* Sn2SiC (#156), +2% axial strain along [0001] at fixed cross-section: DFT (PBEsol) (remark: without LO-TO splitting) highest phonon wavenumber at q = 0 (without LO–TO splitting) 512 cm⁻¹
* Ca2RuN2 (#139): r²SCAN+rVV10 volume 15.9 A^3/atom
* MoW5Ru2C2N2 (#5): optB88-vdW DOS within ~0.4 eV of EF 0.519 states/eV per atom
* Nb2GeC MAX phase (#194): DFT-LDA formation energy from the elements -0.66 eV per atom
* CaMgAu2Sn (#119), with the lattice vectors of SrMgAu2Sn: r2SCAN meta-GGA DOS within ~0.2 eV of EF 0.500 states/eV per atom
* AuRhSe2 (R-3m): TPSS calculated E_gap 0.24 eV
* Mo2H (#141): HSE06 hybrid DFT volume 11.1 A^3/atom
* BeMn3Se4 (R3m): DFT-LDA (remark: not the ground state) DOS within ~0.2 eV of EF 0.429 states/eV per atom, spin polarisation of the electronic states near the Fermi level -52.27 %, maximum site-projected spin moment 4.168 Bohr magnetons
* BaSrLaRuO6 (R3): HSE06 hybrid DFT (remark: not the ground state) calculated density 6.164 g/cm³, average nearest-neighbor distance 2.126 Å, unit cell dimension a 6.042 Å, lattice constant c 14.34 Å, average distance between Ba and its 9 nearest neighbours 2.891 Å, average distance between Sr and its 9 nearest neighbours 2.851 Å
* AgGaSe2O8 (#12): r²SCAN0 calculated direct band gap 4.472 eV
* Zr2Co2Ni (#71): r2SCAN meta-GGA volume 14.9 A^3/atom
* Mg2CdZnO4 (#115): DFT (PBEsol) me* 0.24 mₑ